Task: estimate the r2SCAN result for the WC-type NbN(30-31) surface.
Answer: surface energy 2.93 J/m²

Task: estimate the r2SCAN result for the Tc4NbTi3(104) surface (I4/mmm).
Answer: surface energy 2.92 J/m²

Task: estimate the r2SCAN result for the Sn4RhSm4(010) surface (Pnma).
Answer: surface energy 0.96 J/m²

Q: What does r2SCAN+rVV10 give for the Be3ZnCd4S8(1-20) surface (P1)?
A: The surface energy is 0.62 J/m².

Q: What does r2SCAN+U give for the Mn4Ca3NaHSi8O23(010) surface (P1) (remark: may be polar)?
A: The surface energy is 0.99 J/m².

Q: What does r2SCAN give for the BiAuK2(110) surface (Cmcm)?
A: The surface energy is 0.31 J/m².

Q: What does r2SCAN give for the Sn3Hg2IrNa3(11-20) surface (P-62m)?
A: The surface energy is 0.54 J/m².

Q: What does r2SCAN+rVV10 give for the IrSrBa(10-4) surface (P21/m)?
A: The surface energy is 0.41 J/m².